Simulation summary

crystal	space group	case	theory	remark	result
TaNbO5	Pmm2	biaxial ε_∥ = +2%, (001) plane	SevenNet-l3i5+D3(BJ) (machine-learned potential)	-	strain energy per atom 9.452 meV/atom; average in-plane stress (σ_xx + σ_yy)/2 (tensile > 0) 5.641 GPa
Janus SnSSe	P3m1	-2.4% biaxial strain in the (0001) plane	PBEsol+D3(BJ)	-	strain energy per atom 11.85 meV/atom; average in-plane stress (σ_xx + σ_yy)/2 (tensile > 0) -3.584 GPa
Mg2CdZnO4	Pm	biaxial ε_∥ = -1.6%, (001) plane	DFT-PBE	-	strain energy per atom 3.307 meV/atom; average in-plane stress (σ_xx + σ_yy)/2 (tensile > 0) -2.403 GPa
monoclinic Cu2SnS3	-	biaxial ε_∥ = -3%, (001) plane	DFT-PBE	-	strain energy per atom 15.52 meV/atom; average in-plane stress (σ_xx + σ_yy)/2 (tensile > 0) -3.958 GPa
ordered Sc0.5Ga0.5N	P3m1	shear strain of +1.8% between the [11-20] and [0001] directions	DFT-PBEsol	-	strain energy per atom 0.715 meV/atom; shearing stress 0.990 GPa
As2Se3	-	sheet, -1.6% uniaxial strain along a shortest lattice vector	PET-MAD-S 1.6 (machine-learned potential)	doubtful: it relaxed to a cell whose proportions differ from the given one's by over 8%	strain energy per atom 0.314 meV/atom; σ_2D (uniaxial, tensile positive) -0.120 N/m
InCuGa2O4	P-6m2	+2.25% shear strain between [0001] and [11-20]	SevenNet-l3i5+D3(BJ) (machine-learned potential)	-	strain energy per atom 0.384 meV/atom; shearing stress 0.459 GPa
ordered Sc0.5In0.5N	C2/m	under uniaxial strain of +1.6% in the [001] direction	DFT-PBE	-	strain energy per atom 2.334 meV/atom; tension-positive uniaxial stress 3.882 GPa